crystal & space group & system & theory & remark & result \\
\hline
B20 FeGe & - & isolated Ni impurity & r2SCAN meta-GGA & it replaces Fe; with a chemical potential of -0.1 eV for the replaced atom & heat of solution from its element -0.48 eV \\
Eu2Mn5Al12 & R-3m & dilute Fe solute & r2SCAN meta-GGA & it replaces Mn; with a chemical potential of -0.49 eV for the replaced atom & heat of solution from its element -0.37 eV \\
Pd & Fm-3m & dilute V solute & r2SCAN meta-GGA & it replaces Pd & heat of solution from its element -1.56 eV; heat of solution at saturation 0.03 eV; change of volume -2.7 Å³ per solute atom; solute moment -1.5 μB \\
L12 Ni3Cu & - & isolated Mn impurity & r2SCAN meta-GGA & it replaces Cu; with a chemical potential of 0.0 eV for the replaced atom & heat of solution from its element -0.92 eV \\
L12 Ni3Pt & - & isolated Co impurity & r2SCAN meta-GGA & it replaces Ni; with a chemical potential of -0.05 eV for the replaced atom & heat of solution from its element -0.13 eV \\
monoclinic TiGeSi & C2/c & dilute carbon on the silicon site (C_Si) & r2SCAN meta-GGA & with a chemical potential of -0.27 eV for the replaced atom & heat of solution from its element 3.14 eV \\
Bi & C2/m & dilute Si solute & r2SCAN+rVV10 & it replaces Bi & heat of solution from its element 1.07 eV; change of volume -2.4 Å³ per solute atom \\
trigonal Cr6CN2 & P-31m & dilute lanthanum on the chromium site (La_Cr) & r2SCAN meta-GGA & with a chemical potential of 0.0 eV for the replaced atom & heat of solution from its element 2.99 eV \\
Ru5Si3 & Pbam & dilute Y solute & r2SCAN meta-GGA & it replaces Si; with a chemical potential of -1.32 eV for the replaced atom & heat of solution from its element 0.45 eV \\
V8N & P42/mnm & dilute Al solute & r2SCAN meta-GGA & it replaces V; with a chemical potential of -0.03 eV for the replaced atom & heat of solution from its element -0.46 eV \\
CaNi4Sn2 & I4/mcm & dilute In solute & r2SCAN meta-GGA & it replaces Sn; with a chemical potential of -0.72 eV for the replaced atom & heat of solution from its element -0.32 eV \\
monoclinic Hf5TaC6 & C2/m & isolated Si impurity & r2SCAN meta-GGA & it replaces C; with a chemical potential of -1.38 eV for the replaced atom & heat of solution from its element 2.16 eV \\